TaNbVN₃ (P3m1), under biaxial strain of +1% in the (0001) plane
functional: hybrid DFT (HSE06)
average volume per atom: 10.1 Å^3/atom

RbKAg₂Cl₆ (P-1), 8 GPa
functional: revPBE0
theoretical Eg (direct): 0.626 eV

CoCu₂ (P-3m1), under biaxial strain of +1.5% in the (0001) plane
functional: DFT-PBEsol
length of lattice vector a: 2.515 Å
unit-cell edge length c: 6.147 Å
calculated density: 9.174 g/cm3
mean nearest-neighbour distance: 2.502 Å
distance from copper to the closest atom in its first coordination shell: 2.502 Å
longest Cu bond length in the first coordination shell: 2.529 Å

Hf2Ir2CoNiAl2 (P-4m2), -2% uniaxial strain along [100]
functional: DFT (r2SCAN)
net spin moment: 0.15 μB per atom

Mg₆Rh₈ZnCd (Cmmm)
functional: DFT (r2SCAN)
calculated density: 8.060 g/cm3
mean nearest-neighbour distance: 2.645 Å
length of lattice vector a: 6.191 Å
cell length b: 12.35 Å
unit-cell edge length c: 6.181 Å
average Rh-site bond length (12 nearest neighbors): 2.798 Å

Rb₂K₂Zn₂SnSi (Amm2)
functional: MACE-MPA-0 (machine-learned potential)
average volume per atom: 35.0 Å^3/atom

CS2 (Pnma)
functional: rVV10
heat of formation: 0.13 eV/atom

Mn₂FeAs (F-43m), under biaxial strain of +3% in the (110) plane
functional: BEEF-vdW
remark: doubtful
N(E) within ~0.2 eV of EF: 0.713 states/eV per atom
avg. Fermi velocity vF: 1.699 10⁵ m/s
spin polarization near EF: 97.09 %
max. atomic spin moment ms: 2.713 Bohr magnetons